Simulation summary

crystal  symmetry  case  functional  remark  substitution energy E$_{sub}$ [eV]
trigonal ZrSiC$_2$  P3m1, trigonal  La-for-Zr substitution (LaZr) (site 1 of 2), 1/8 substitution  PBE  -  2.6
tetragonal Li$_2$PbTa$_2$O$_7$  I4/mmm, tetragonal  Zn-for-Li substitution (ZnLi), 1/4 substitution  PBE  doubtful: it includes the strain energy of another functional's geometry  2.7
rhombohedral Li$_2$NbBiO$_6$  R3, rhombohedral  Mo-for-Nb substitution (MoNb), 1/4 substitution  PBE  -  1.8
Mo3ReS5Se3  Pm  P substituting for Se (site 2 of 3), 1 in 6  LDA  doubtful: it includes the strain energy of another functional's geometry  0.0
Cu3Ge  P-6m2  As substituting for Ge, 1 in 9  PET-OMAD-S (machine-learned potential)  -  0.3
wurtzite aluminum nitride  -  Ge-for-Al substitution (GeAl), 1/24 substitution  PBEsol  -  4.8
inverse spinel cadmium stannate  Imma, orthorhombic  N-for-O substitution (NO) (next to 3 Cd and 1 Sn), 1/16 substitution  PBE  -  4.5
triclinic AgFeGa$_4$Se$_8$  P1, triclinic  Br-for-Se substitution (BrSe) (site 2 of 4), 1/16 substitution  PBE  -  -0.4
hexagonal vanadium diboride  -  Mn-for-vanadium substitution (Mn$_{V}$), 1/8 substitution  LDA  doubtful: it includes the strain energy of another functional's geometry  1.9
trigonal MgMn$_2$Te$_3$  P$\bar{3}$m1, trigonal  Cu-for-Mn substitution (CuMn) (next to 1 Mg, 1 Mn and 6 Te), 1/12 substitution  PET-OMat-S (machine-learned potential)  -  0.2
CuBS2  I-42d  Ge substituting for B, 1 in 8  LAK  doubtful: it includes the strain energy of another functional's geometry  2.0
tetragonal Al$_3$PAs$_2$  I$\bar{4}$m2, tetragonal  Be-for-Al substitution (BeAl) (next to 4 As), 1/15 substitution  MACE-MPA-0+D3(BJ) (machine-learned potential)  -  1.0
cubic TiNbCo$_4$  F$\bar{4}$3m, cubic  Sc-for-Nb substitution (ScNb), 1/4 substitution  revPBE  doubtful: it includes the strain energy of another functional's geometry  -0.3
HgReO3  Pm-3m  In substituting for Re, 1 in 8  PBEsol  doubtful: it includes the strain energy of another functional's geometry  0.2
triclinic ordered Sn$_{0.25}$Ge$_{0.375}$Si$_{0.375}$  P1, triclinic  Sb-for-Sn substitution (SbSn) (next to 3 Si and 1 Sn), 1/8 substitution  MACE-MPA-0 (machine-learned potential)  -  0.0
trigonal TiCuAl$_3$  P3m1, trigonal  Ag-for-Cu substitution (AgCu), 1/6 substitution  PBEsol  -  0.5